Computed values

Within transition-state theory on r²SCAN+rVV10, the reaction toluidine → C7H8N* + H* (by N-H scission, opening one of the surface's Si-O bonds; toluidine = p-toluidine) on methylated amorphous SiO2 (a model of SiOCH), with 2.8 Si-CH3 and 1.4 OH per nm² (1.45 nm² cell, gas at 10 Pa) (remark: this method missed its lab check on sticking probabilities; one patch of a glass that a learned potential made; the product can fall back, so it assumes a further step that takes 1 s; the slab may have a lower form; with estimated vibrations) is found to have a lg(r_net / s⁻¹) per site, competing pathways excluded, T = 150 °C of -20.9, a lg(r_net / s⁻¹) per site, competing pathways excluded, T = 250 °C of -19.8, a lg(r_net / s⁻¹) per site, competing pathways excluded, T = 350 °C of -19.1 and a lg(r_net / s⁻¹) per site, competing pathways excluded, T = 450 °C of -18.6.